DFT results

Mg$_2$HgS$_3$ (Cmc2$_1$) by DFT (r2SCAN) => hydrogenic donor ionization energy E$_D$ 54.3 meV, effective Bohr radius of a hydrogenic donor 14.6 angstrom, ε$_{static}$ (point-charge screening) 9.2
HgCdS2 (I-42d) by r²SCAN+rVV10 => hydrogenic donor ionization energy E$_D$ 5.6 meV, effective Bohr radius of a hydrogenic donor 90.4 angstrom, ε$_{static}$ (point-charge screening) 14.3
clinopyroxene ZnSiO$_3$ by DFT (r2SCAN) => hydrogenic donor ionization energy E$_D$ 123.1 meV, effective Bohr radius of a hydrogenic donor 7.4 angstrom, ε$_{static}$ (point-charge screening) 8.1
AgZn$_2$InS$_4$ (I-42m) by DFT (r2SCAN) => hydrogenic donor ionization energy E$_D$ 30.1 meV, effective Bohr radius of a hydrogenic donor 26.1 angstrom, ε$_{static}$ (point-charge screening) 9.2